Within PET-OMAD-S (machine-learned potential), orthorhombic Cu2SnS2Se (Cmc2_1, #36) is found to have an E_f of -0.33 eV/atom.
orthorhombic CoB (cobalt monoboride) (Pnma, #62) was studied in HSE, where its E_f equals -0.11 eV/atom.
A 2D form of monoclinic TaSn2Se6 (C2/m, #12) (1 ML) was studied in r2SCAN+D3(BJ), where its E_f equals -0.48 eV/atom.
orthorhombic WSnS3Se (Imm2, #44) was studied in mBEEF (remark: doubtful: it includes the strain energy of another functional's geometry), where its E_f equals -0.37 eV/atom.